{"formula": "hexagonal AuCuBa2Sb2", "sg": "P-6m2", "xc": "r²SCAN+rVV10", "bulk over shear modulus": 1.64, "longitudinal sound speed [km/s]": 3.61, "transverse sound speed [km/s]": 2.09, "mean sound speed [km/s]": 2.32, "Debye temperature [K]": 223, "minimum lattice thermal conductivity [W/(m K)]": 0.45}